At the DFT-HSE06 level, a neutral missing P atom (v_P) (site 4 of 5) in ordered Ga₀.₃₇₅Al₀.₆₂₅P₀.₆₂₅As₀.₃₇₅ in Cm (32-site supercell, all Δμ = 0 relative to the elemental phases) (remark: doubtful: it includes the strain energy of another functional's geometry) shows an energy of formation of 4.42 eV.

At the DFT (LDA) level, Y6SiTe3Se2 in C2/m shows a density of states within about 0.4 eV of the Fermi energy of 0.413 states/eV per atom.

According to DFT-HSE06, Cd substituting for Si (site 2 of 2) in SiO2 in Ibam (8.33% Cd) has a calculated largest energy gap near the Fermi level of 4.648 eV, a calculated energy of the lowest unoccupied state relative to the highest occupied state of 1.149 eV, a net spin magnetisation per cell of 2 Bohr magnetons and a maximum atom-resolved spin moment of 0.525 Bohr magnetons. In the lab, undoped SiO2 (phase not stated) shows a band gap of 8.95 eV.

According to PET-OMat-S (machine-learned potential), a (110) slab of potassium hexabromoosmate(IV) in C2/m (17.6 Å thick) has a surface energy γ of 0.04 J m⁻².

At the DFT-PBEsol level, a (010) slab of barium tin chloride (Ba₃SnCl₂) in Immm (9.9 Å thick) shows a density of states within about 0.2 eV of the Fermi energy of 0.374 states/eV per atom.

At the DFT-HSE06 level, cobalt phosphoselenide (100) in P2₁/c (16.6 Å thick) shows an E_vac − E_CBM of 4.35 eV.

According to DFT-HSE06, a (100) slab of yttrium scandium nitride (YSc₂N₃) in P4/nmm (9.8 Å thick) has an E_vac − E_CBM of 2.16 eV.

At the HSE06+D3 level, an atomically thin sheet of VNICl₃ in P-1 (1-layer slab) shows a cleaving energy of 0.13 J m⁻².